Computed values

[r²SCAN+rVV10] orthorhombic MoO3, T/K = 300: median MFP of heat-carrying phonons = 15 nm, median phonon group velocity (heat-carrying modes) = 3.1 km s⁻¹, median relaxation time of heat-carrying phonons = 5.1 ps
[r2SCAN meta-GGA] brownmillerite GaScSr2O5, T/K = 600: median MFP of heat-carrying phonons = 12 nm, median phonon group velocity (heat-carrying modes) = 3.0 km s⁻¹, median relaxation time of heat-carrying phonons = 3.1 ps
[r²SCAN+U] TmCrTeO6 (P-31c), at 600 K: median MFP of heat-carrying phonons = 30 nm, median phonon group velocity (heat-carrying modes) = 3.0 km s⁻¹, median relaxation time of heat-carrying phonons = 8.9 ps
[r2SCAN meta-GGA] NbMg2N3 (C2/c, No. 15), T/K = 300: median MFP of heat-carrying phonons = 110 nm, median phonon group velocity (heat-carrying modes) = 4.3 km s⁻¹, median relaxation time of heat-carrying phonons = 24 ps
[r2SCAN meta-GGA] half-Heusler SnNiTi (F-43m, No. 216), T/K = 600: median MFP of heat-carrying phonons = 44 nm, median phonon group velocity (heat-carrying modes) = 3.0 km s⁻¹, median relaxation time of heat-carrying phonons = 14 ps
[r²SCAN+U] SrCaFeP2O8 (P-1, No. 2), T/K = 300: median MFP of heat-carrying phonons = 17 nm, median phonon group velocity (heat-carrying modes) = 2.9 km s⁻¹, median relaxation time of heat-carrying phonons = 5.7 ps
[r2SCAN meta-GGA] AgSr3SbO6 (R-3c, No. 167), T/K = 600: median MFP of heat-carrying phonons = 4.4 nm, median phonon group velocity (heat-carrying modes) = 2.3 km s⁻¹, median relaxation time of heat-carrying phonons = 1.6 ps
[r2SCAN meta-GGA] IrScCaO6 (P-31c, No. 163), T/K = 600: median MFP of heat-carrying phonons = 14 nm, median phonon group velocity (heat-carrying modes) = 2.5 km s⁻¹, median relaxation time of heat-carrying phonons = 5.1 ps
[r2SCAN meta-GGA] RuPSe (P21/c, No. 14), T/K = 600: median MFP of heat-carrying phonons = 45 nm, median phonon group velocity (heat-carrying modes) = 3.5 km s⁻¹, median relaxation time of heat-carrying phonons = 12 ps
[r2SCAN meta-GGA] Al2GeSe (I-42d), at 600 K: median MFP of heat-carrying phonons = 97 nm, median phonon group velocity (heat-carrying modes) = 2.8 km s⁻¹, median relaxation time of heat-carrying phonons = 33 ps
[r²SCAN+rVV10] As2SeS2 (P21/c, No. 14), T/K = 300: median MFP of heat-carrying phonons = 29 nm, median phonon group velocity (heat-carrying modes) = 1.7 km s⁻¹, median relaxation time of heat-carrying phonons = 14 ps
[r2SCAN meta-GGA] Pd2MnZn2O8 (C2/m, No. 12), T/K = 300: median MFP of heat-carrying phonons = 95 nm, median phonon group velocity (heat-carrying modes) = 3.6 km s⁻¹, median relaxation time of heat-carrying phonons = 23 ps
[r²SCAN+rVV10] SnS2 (R-3m), at 600 K: median MFP of heat-carrying phonons = 21 nm, median phonon group velocity (heat-carrying modes) = 3.1 km s⁻¹, median relaxation time of heat-carrying phonons = 6.4 ps
[r2SCAN meta-GGA] Sm2O2Se (P-3m1, No. 164), T/K = 600: median MFP of heat-carrying phonons = 21 nm, median phonon group velocity (heat-carrying modes) = 2.4 km s⁻¹, median relaxation time of heat-carrying phonons = 9.0 ps
[r2SCAN meta-GGA] francisite-type YCu3O8Se2Cl, T/K = 300: median MFP of heat-carrying phonons = 1.5 nm, median phonon group velocity (heat-carrying modes) = 1.5 km s⁻¹, median relaxation time of heat-carrying phonons = 1.2 ps
[r²SCAN+U] Ni2YSbO6 (R3, No. 146), T/K = 300: median MFP of heat-carrying phonons = 72 nm, median phonon group velocity (heat-carrying modes) = 3.3 km s⁻¹, median relaxation time of heat-carrying phonons = 17 ps
[r²SCAN+U] Co2SrF6 (P-31m, No. 162), T/K = 300: median MFP of heat-carrying phonons = 16 nm, median phonon group velocity (heat-carrying modes) = 2.5 km s⁻¹, median relaxation time of heat-carrying phonons = 5.8 ps
[r2SCAN meta-GGA] MgZrB2O6 (R-3, No. 148), T/K = 300: median MFP of heat-carrying phonons = 32 nm, median phonon group velocity (heat-carrying modes) = 3.9 km s⁻¹, median relaxation time of heat-carrying phonons = 6.5 ps
[r2SCAN meta-GGA] Sc2Se3 (Fddd, No. 70), T/K = 300: median MFP of heat-carrying phonons = 62 nm, median phonon group velocity (heat-carrying modes) = 2.5 km s⁻¹, median relaxation time of heat-carrying phonons = 20 ps
[r2SCAN meta-GGA] Al3InN4 (Cm, No. 8), T/K = 300: median MFP of heat-carrying phonons = 330 nm, median phonon group velocity (heat-carrying modes) = 4.1 km s⁻¹, median relaxation time of heat-carrying phonons = 79 ps
[r2SCAN meta-GGA] La3FeAlS7 (P63), at 300 K: median MFP of heat-carrying phonons = 22 nm, median phonon group velocity (heat-carrying modes) = 2.4 km s⁻¹, median relaxation time of heat-carrying phonons = 6.8 ps
[r²SCAN+rVV10] SnMnTe2 (R-3m, No. 166), T/K = 300: median MFP of heat-carrying phonons = 6.9 nm, median phonon group velocity (heat-carrying modes) = 1.6 km s⁻¹, median relaxation time of heat-carrying phonons = 4.0 ps
[r²SCAN+rVV10] Ag3K3As2 (R-3m, No. 166), T/K = 300: median MFP of heat-carrying phonons = 10 nm, median phonon group velocity (heat-carrying modes) = 1.7 km s⁻¹, median relaxation time of heat-carrying phonons = 5.5 ps
[r2SCAN meta-GGA] Sc3Te2S2 (C2/m, No. 12), T/K = 300: median MFP of heat-carrying phonons = 44 nm, median phonon group velocity (heat-carrying modes) = 2.4 km s⁻¹, median relaxation time of heat-carrying phonons = 17 ps
[r²SCAN+rVV10] Y2GeTe4 (C2/m), at 300 K: median MFP of heat-carrying phonons = 11 nm, median phonon group velocity (heat-carrying modes) = 1.7 km s⁻¹, median relaxation time of heat-carrying phonons = 5.8 ps
[r²SCAN+rVV10] tetragonal BiOCl, T/K = 300: median MFP of heat-carrying phonons = 13 nm, median phonon group velocity (heat-carrying modes) = 1.9 km s⁻¹, median relaxation time of heat-carrying phonons = 7.4 ps
[r2SCAN meta-GGA] IrSnSe (P21/c, No. 14), T/K = 300: median MFP of heat-carrying phonons = 110 nm, median phonon group velocity (heat-carrying modes) = 2.5 km s⁻¹, median relaxation time of heat-carrying phonons = 35 ps
[r2SCAN meta-GGA] Nd2O2S (P-3m1, No. 164), T/K = 600: median MFP of heat-carrying phonons = 34 nm, median phonon group velocity (heat-carrying modes) = 2.7 km s⁻¹, median relaxation time of heat-carrying phonons = 11 ps
[r2SCAN meta-GGA] skutterudite CoAs3, T/K = 300: median MFP of heat-carrying phonons = 170 nm, median phonon group velocity (heat-carrying modes) = 3.2 km s⁻¹, median relaxation time of heat-carrying phonons = 45 ps
[r2SCAN meta-GGA] Ir2EuP2 (P3221, No. 154), T/K = 600: median MFP of heat-carrying phonons = 26 nm, median phonon group velocity (heat-carrying modes) = 2.1 km s⁻¹, median relaxation time of heat-carrying phonons = 12 ps
[r²SCAN+rVV10] Ni3P2Se8 (P-3m1), at 300 K: median MFP of heat-carrying phonons = 29 nm, median phonon group velocity (heat-carrying modes) = 1.6 km s⁻¹, median relaxation time of heat-carrying phonons = 17 ps
[r2SCAN meta-GGA] Mg2ScCr3Se8 (R-3m), at 300 K: median MFP of heat-carrying phonons = 140 nm, median phonon group velocity (heat-carrying modes) = 2.4 km s⁻¹, median relaxation time of heat-carrying phonons = 45 ps